When a neutral Ta vacancy (site 3 of 3) in Ta5As2P3 (P-6m2) (30-atom cell) is calculated with DFT-LDA, the DOS near EF (about ±0.4 eV) is 0.511 states/eV per atom. When Y3ScIn4 (P4/mmm) is calculated with r2SCAN meta-GGA, the lattice parameter a is 3.684 Å and the unit-cell edge length c is 14.98 Å. When V substituting for Se (site 1 of 2) in γ-InSe (R3m) (1 in 14) is calculated with HLE16, the net spin magnetic moment per cell is 4.999 μ_B and the max. atomic spin moment ms is 3.475 μ_B. We ran HSE06+D3(BJ) on a neutral sulfur vacancy (V_S) (site 1 of 8) in trigonal TiSn3S8 (titanium tin sulfide) (P3m1) (48-atom cell) (remark: doubtful) and found that its computed max. energy gap near EF is 0.805 eV. We ran DFT-LDA on tetragonal Ba-Y-Pt compound BaYPt2 (110) (P4/mmm) (7.5 Å film) (remark: doubtful) and found that its DOS near EF (about ±0.2 eV) is 0.567 states/eV per atom. We ran DFT (PBEsol) on a chlorine substitutional on phosphorus (Cl_P) in hexagonal EuPdP (europium palladium phosphide) (P63/mmc) (1 in 8) and found that its DOS near EF (about ±0.4 eV) is 2.520 states/eV per atom, its spin polarization near the Fermi level is 88.37 %, its net spin magnetic moment per cell is 53.15 μ_B and its max. atomic spin moment ms is 6.657 μ_B. When Ti3NbCo8Al4 (Pm-3m) is calculated with MACE-MPA-0 (machine-learned potential), the GH is 88.27 GPa, the Young's modulus (Voigt–Reuss–Hill average) is 231.2 GPa, the ω_max(Γ) of the simulation cell is 359.6 1/cm, the energy of mixing ΔE_mix (reference states: TiCo2Al and NbCo2Al, both in space group Fm-3m) is -3.109 meV per atom, the VRH Poisson's ratio is 0.310 and the longitudinal wave velocity of the polycrystalline aggregate is 6.891 km s⁻¹. We ran DFT-LDA on tetragonal Co-Ni-Al compound Co2NiAl (100) (I-4m2) (5.4 Å film) and found that its net spin moment is 0.7 Bohr magnetons per atom. When Ge substituting for Al in RbAlC2O6 (R-3) (1 in 4) is calculated with DFT (PBEsol), the substitution energy E_sub is 5.6 eV. When the (100) surface of Ta4Ga2N (Pbam) (3.6 Å film) is calculated with r2SCAN+SOC, the computed bandgap is 0.0 eV. When the (110) surface of MgIr2In (Fm-3m) (4.5 Å film) is calculated with HSE06 hybrid DFT, the electron work function is 3.7 eV. We ran r2SCAN meta-GGA on a tantalum substitutional on niobium (Ta_Nb) in Cr3Si-type Nb3Al (1 in 24) and found that its DOS near EF (about ±0.4 eV) is 1.174 states/eV per atom.